First-principles data

Formula & Symmetry & Case & Method & Remark & Result & lab value \\
\hline
LaCoC & P6₃/mmc, no. 194 & - & r²SCAN & - & magnetic moment per atom 0.00 μ_B/atom & - \\
LaAuO2 & Cmcm & - & r2SCAN+rVV10 & - & theoretical E_g 1.28 eV & - \\
K₄Cu₃F₈ & I4/mmm, no. 139 & - & r²SCAN & the magnetic order is undecided & maximum local magnetic moment 0.58 μB; μ_0M_s 0.05 T; magnetic energy difference ΔE = E_other − E_FM (lowest-energy other order) 0.0 meV per magnetic atom & - \\
CsLa₂CuSe₆ & C2/c, no. 15 & - & HSE & - & theoretical E_g 1.38 eV & - \\
Sc(OH)2Br & C2/c & - & r2SCAN+rVV10 & - & ΔH_f -2.06 eV per atom & - \\
FeNb₂S₄ & Pc, no. 7 & - & r2SCAN+rVV10 & - & maximum altermagnetic spin splitting 0.14 eV; mean altermagnetic spin-splitting energy ⟨ΔE⟩ 0.027 eV; energy of the lowest non-altermagnetic order relative to the lowest altermagnetic order 0.5 meV per magnetic atom & - \\
CsSr₂Nb₃O₁₀ & P4/mmm, no. 123 & - & r²SCAN & - & magnetic moment per atom 0.00 μ_B/atom & - \\
Ti₂MnCu & P4/nmm, no. 129 & - & r²SCAN & - & V/N 13.7 A^3/atom & - \\
AgCoF₃ & Pm3̄m, no. 221 & - & r2SCAN+U & - & theoretical E_g (direct) 1.18 eV & - \\
(P₃N₃Br₂Cl₄)(Br₂) & Cm, no. 8 & - & r2SCAN+D4 & - & density ρ 2.70 g/cm³; formation energy with respect to competing phases 54 meV per atom & - \\
FeWN2 & P63/mmc & wavelength: 633, thickness: 10 & r²SCAN & - & minimum plasma energy over polarizations 0.58 eV; second-highest principal plasma energy divided by the highest 1; R(633 nm) 30 %; plasmonic FOM (−Re ε/Im ε) at 633 nm 0.00; CIE 1976 lightness (L*) 63; a* 1 & - \\
ZnCl2 & Pnnm & - & r²SCAN & - & ΔH_f -1.30 eV per atom & ZnCl2 (phase not stated): formation enthalpy -1.4339 eV/atom (298.15 K) \\
CuGaBr4 & P-42c & - & r²SCAN & - & B_0 13 GPa & - \\
AsP₃ & R3m, no. 160 & - & HSEsol & - & ΔH_f 0.23 eV per atom & - \\
Ho2SeS2 & C2 & - & r2SCAN+rVV10 & - & density ρ 6.11 g/cm³; formation energy with respect to competing phases 34 meV per atom & - \\
LiSiBO₄ & I4̄, no. 82 & - & r²SCAN & - & shear modulus G 77 GPa; Young's modulus 184 GPa & - \\
ordered In₀.₅Al₀.₅N & Pmc2₁, no. 26 & - & r2SCAN+rVV10 & - & density ρ 5.56 g/cm³; formation energy with respect to competing phases 36 meV per atom; cohesive energy 4.87 eV per atom & - \\
KPb₂Ta₃O₁₀ & P1, no. 1 & - & r²SCAN & - & B_0 89 GPa & - \\
B₆As & R3̄m, no. 166 & - & r²SCAN & - & density ρ 3.59 g/cm³; cohesive energy 5.93 eV per atom & density 3.59 g/cm³ (boron carbide type, rhombohedral, 300 K, pycnometric) \\
β-ThCl₄ & - & - & r2SCAN+rVV10 & - & density ρ 4.60 g/cm³; formation energy with respect to competing phases 14 meV per atom; cohesive energy 4.91 eV per atom & density 4.59 g/cm³ (tetragonal), cohesive energy 4.75 eV per atom (heats of formation) \\
SiBr₂ & R3̄, no. 148 & - & r2SCAN+D4 & - & theoretical E_g (direct) 2.81 eV & - \\
VMo2N3 & P63/mmc & - & r²SCAN & - & maximum local magnetic moment 1.14 μB; μ_0M_s 0.00 T; magnitude of the spin polarisation P at the Fermi energy 0.0 %; magnetic energy difference ΔE = E_other − E_FM (lowest-energy other order) -91 meV per magnetic atom & - \\
Ba₈RuSi & P4/nmm, no. 129 & - & r²SCAN & - & magnetic moment per atom 0.00 μ_B/atom & - \\
SrCa & P-6m2 & - & GGA-PBE & - & density ρ 2.18 g/cm³; formation energy with respect to competing phases 26 meV per atom; cohesive energy 1.73 eV per atom; D(E_F) 1.14 per eV per atom & - \\